R-3m RbLuS2(10-14) on P-3m1 BaMg2Sb2(10-11) was studied in r2SCAN+rVV10, where its ideal work of separation equals 0.447 J/m², its shortest nearest-neighbour distance across the interface equals 2.48 Å and its interfacial dipole shift equals -0.680 eV. Within r2SCAN+rVV10 with HSE06 band edges, the face-centered cubic Ag(110)/α-Li3N(10-10) contact (remark: this method failed a lab check: a barrier's change between two metals on one substrate) is found to have an n-SBH of 1.37 eV and a p-SBH of 0.639 eV. Within DFT-r2SCAN, Ti2B (I4/mcm) is found to have a net magnetic moment μ of 0.0 μB per atom. the (011) orthorhombic YTaN2 surface (Pnma) was studied in DFT-r2SCAN, where its vacuum work function equals 2.4 eV. Within r2SCAN+rVV10 with HSE06 band edges, chalcopyrite AgGaTe2(101) on a tetragonal AlInP2(100) [zincblende (110)] substrate is found to have a VBM of AgGaTe2 relative to AlInP2 of 0.779 eV and a CBM of AgGaTe2 relative to AlInP2 of -0.349 eV. Within r2SCAN+rVV10, cubic CoSi2(110) on scheelite-type SrZnF4(001) (remark: this method failed a lab check: work of separation) is found to have an ideal work of separation of 0.641 J/m². P63/m PrBr3(10-10) on R-3m TlSbTe2(0001) was studied in r2SCAN+rVV10, where its ideal work of separation equals 0.264 J/m², its shortest nearest-neighbour distance across the interface equals 3.71 Å and its interfacial dipole shift equals -0.0110 eV. Within r2SCAN+rVV10, P42/mnm TaO2(100) on Fm-3m MgO(100) (remark: this method failed a lab check: work of separation) is found to have an ideal work of separation of 1.43 J/m². Within r2SCAN+rVV10, fcc Cu(111) on hexagonal Nb2GaC(0001) is found to have an ideal work of separation of 4.28 J/m², a shortest nearest-neighbour distance across the interface of 2.48 Å and a work function difference (Cu minus Nb2GaC) of 0.0138 eV. Within r2SCAN+rVV10 with HSE06 band edges, orthorhombic BiVO4(010) on an orthorhombic GeS(001) substrate is found to have a VBM of BiVO4 relative to GeS of -2.57 eV and a CBM of BiVO4 relative to GeS of -0.708 eV. Within r2SCAN+rVV10, face-centered cubic Ag(111) on orthorhombic Nb5B6(010), fit 2 is found to have an ideal work of separation of 2.84 J/m², a shortest nearest-neighbour distance across the interface of 2.76 Å and a work function difference (Ag minus Nb5B6) of 0.568 eV. bcc Na(110) on orthorhombic Fe3Al2Si4(010) was studied in r2SCAN+rVV10, where its shortest nearest-neighbour distance across the interface equals 2.83 Å. Hf3Pd on amorphous ZrO2 was studied in DFT-r2SCAN (remark: a learned potential made the glass), where its vacuum work function of the separated metal slab equals 3.61 eV and its unrelaxed work of separation equals 4.16 J/m². Within DFT-r2SCAN, the Bi3Co/a-HfSiO4 interface (remark: a learned potential made the glass) is found to have a vacuum work function of the separated metal slab of 4.00 eV and an unrelaxed work of separation of 0.145 J/m². tetragonal Rb2HgO2(001) on a cubic CaS(100) substrate was studied in r2SCAN+rVV10 with HSE06 band edges, where its VBM of Rb2HgO2 relative to CaS equals -1.68 eV and its CBM of Rb2HgO2 relative to CaS equals -1.68 eV. Within r2SCAN+rVV10, cubic Nb3Ge(100) on hexagonal BeO(10-10) (remark: this method failed a lab check: work of separation) is found to have an ideal work of separation of 1.07 J/m². R-3m CsICl2(10-11) on F-43m ThNiSn(110) was studied in r2SCAN+rVV10, where its ideal work of separation equals 2.28 J/m², its shortest nearest-neighbour distance across the interface equals 2.40 Å and its interfacial dipole shift equals 2.10 eV. hexagonal Zr6Ti4Al3Sb3 (P-62m) was studied in DFT-r2SCAN, where its calculated VBM–CBM gap equals 0.0 eV. Pm-3m FeNi3(111) on R-3 MgTiO3(0001) was studied in r2SCAN+rVV10, where its shortest nearest-neighbour distance across the interface equals 2.33 Å and its interfacial dipole shift equals 2.02 eV. cubic SrTe(100) on orthorhombic AlGaN2(100) [wurtzite (11-20)] was studied in r2SCAN+rVV10, where its ideal work of separation equals 0.620 J/m², its shortest nearest-neighbour distance across the interface equals 2.61 Å and its interfacial dipole shift equals -0.559 eV. P-3m1 Nd2O2Se(0001) on P4/mmm K2PdCl4(100), fit 2 was studied in r2SCAN+rVV10 with HSE06 band edges (remark: 4f levels left out), where its VBM of Nd2O2Se relative to K2PdCl4 equals 2.46 eV and its CBM of Nd2O2Se relative to K2PdCl4 equals 2.40 eV. Within r2SCAN+rVV10, cubic YPt3(111) on cubic LaMg(111) is found to have an ideal work of separation of 3.44 J/m², a shortest nearest-neighbour distance across the interface of 2.63 Å and a work function difference (YPt3 minus LaMg) of 0.851 eV. hexagonal NiAs(10-10) on anti-ThCr2Si2-type La2BiO2(101) was studied in r2SCAN+rVV10, where its ideal work of separation equals 1.06 J/m², its shortest nearest-neighbour distance across the interface equals 1.88 Å and its work function difference (NiAs minus La2BiO2) equals 3.22 eV. orthorhombic AlInN2(100) [wurtzite (11-20)] on cubic BaO(100) was studied in r2SCAN+rVV10, where its ideal work of separation equals 2.04 J/m², its shortest nearest-neighbour distance across the interface equals 1.88 Å and its interfacial dipole shift equals 4.26 eV. fcc Cu(111) on tetragonal AgGaS2(110), fit 4 was studied in r2SCAN+rVV10, where its shortest nearest-neighbour distance across the interface equals 2.27 Å and its interfacial dipole shift equals -0.000470 eV. hexagonal VP(10-10) on hexagonal CdS(11-20) was studied in r2SCAN+rVV10 (remark: this method failed a lab check: work of separation), where its ideal work of separation equals 0.759 J/m². body-centered tetragonal In(101) on orthorhombic CoB(001), fit 3 was studied in r2SCAN+rVV10, where its ideal work of separation equals 2.55 J/m², its shortest nearest-neighbour distance across the interface equals 2.46 Å and its work function difference (In minus CoB) equals -1.28 eV. Within r2SCAN+rVV10, tetragonal CrO2(100) on cubic TiC(100), fit 2 is found to have an ideal work of separation of 1.20 J/m², a shortest nearest-neighbour distance across the interface of 1.96 Å and a work function difference (CrO2 minus TiC) of 1.84 eV. cubic VN(100) on trigonal SrMg2N2(10-11) was studied in r2SCAN+rVV10 (remark: this method failed a lab check: work of separation), where its ideal work of separation equals 1.12 J/m². PbTc on amorphous ZrO2 was studied in DFT-r2SCAN (remark: a learned potential made the glass), where its vacuum work function of the separated metal slab equals 3.92 eV and its unrelaxed work of separation equals 0.296 J/m². Within DFT-r2SCAN, Ba6ZrS8 (Fm-3m) is found to have a strain ε of the best symmetry-retaining coincidence lattice with Ge(001) of 9.8 %, an area of the smallest cell lattice-matched to germanium (001) to within 2% of 80 Å², an epitaxial strain on Ge(001) (best simple symmetry-preserving lattice match) of 9.8 % and an ε_misfit on Ge(001) (best simple lattice match) of 9.8 %. Within r2SCAN+rVV10, I4/mcm CuAl2(110) on I-42d AgInS2(110), fit 2 (remark: this method failed a lab check: work of separation) is found to have an ideal work of separation of 1.23 J/m².